LiTi2NbIn2 (space group P4/mmm) by r2SCAN meta-GGA (remark: the magnetic order is undecided) => max. atomic moment 0.13 Bohr magnetons, saturation magnetization 0.03 T, modulus of the electron spin polarization P(E_F) 11 %, FM stabilisation energy against the most favourable competing order 2.4 meV per magnetic atom
TlCuHfS3 (space group Cmcm) by HSE06 hybrid DFT => calculated bandgap energy 1.8 eV
Pb2DySbO6 (space group R3) by r2SCAN meta-GGA => volume per atom 15 A^3/atom
Mg3Tl (space group I4/mmm) by r2SCAN meta-GGA => net magnetic moment μ 0.0 μB per atom
LiCaAl2 (space group R-3m) by anisotropic Eliashberg theory in PBEsol => T_c obtained by solving the anisotropic Eliashberg equations 0.4 K
Cs2MnSnCl6 (space group P4/mbm) by r2SCAN+rVV10 => net magnetic moment μ 0.0 μB per atom
double perovskite Cs2AgAuCl6 (space group I4/mmm) by r2SCAN, of the electrons alone, at long wavelengths => birefringence magnitude 1.406, refraction index 2.969
AsTe4I (space group P3m1) by r2SCAN+rVV10 => lightest principal electron mass 0.21 m₀, effective electron mass m_n* in the direction of largest mass 0.42 m₀, m*_DOS,e 0.27 m₀, splitting between the lowest and next conduction bands at the conduction band minimum 0.43 eV, closest approach in energy of the next band to the lowest conduction band in the vicinity of the CBM 0.35 eV, lowest hole effective mass in any crystal direction 0.46 m₀